Simulation summary

Compound  System  Functional  Remark  ⁷⁵As hyperfine principal component A1 (ordered by increasing magnitude) [MHz]  ⁷⁵As principal hyperfine coupling constant of intermediate magnitude [MHz]  Principal HFCC A(⁷⁵As), greatest in magnitude [MHz]
cubic gallium arsenide  substitutional oxygen on the arsenic site, charge 0, spin 1/2, about C3v symmetry, nucleus: As with 4 Ga at 2.45 to 2.51 Å, 4.57 Å from the atom with the most spin, mean of 6 alike  HSE  this charge is never the stable one; the isotropic part lacks core polarization; in a test radical the isotropic part was over 25% off the all-electron value  1.42  1.68  7.67